Calculated properties

We ran r²SCAN+U+rVV10 on sodium thallium manganese chloride (NaTlMnCl₅) (space group C2/c) and found that its Vzz at the Na nucleus is -1.55 ×10²¹ V/m², its quadrupole asymmetry parameter for sodium is 0.59, its absolute value of the nuclear quadrupole coupling constant of sodium is 3.90 MHz, its highest Na NQR frequency is 2.06 MHz, its Vzz at the Tl nucleus is -14.9 ×10²¹ V/m² and its quadrupole asymmetry parameter for thallium is 0.31.
We ran r²SCAN+rVV10 on CrSeBr (space group P3m1) and found that its Vzz at the Cr nucleus is -0.143 ×10²¹ V/m², its quadrupole asymmetry parameter for chromium is 0.00, its absolute value of the nuclear quadrupole coupling constant of chromium is 0.519 MHz, its highest Cr NQR frequency is 0.260 MHz, its Vzz at the Se nucleus is -9.16 ×10²¹ V/m² and its quadrupole asymmetry parameter for selenium is 0.00.